[MACE-MPA-0 (machine-learned potential)] rutile MgF2 (P4_2/mnm): bulk modulus K = 87 GPa [lab value: bulk modulus 99.1 GPa]
[MACE-MPA-0 (machine-learned potential)] AgAlTe2 (R3m): shear modulus (VRH average) = 8.64 GPa, Hill-averaged Young's modulus = 23.97 GPa, c11 = 45.05 GPa, c12 = 28.58 GPa, c13 = 27.03 GPa, c33 = 66.41 GPa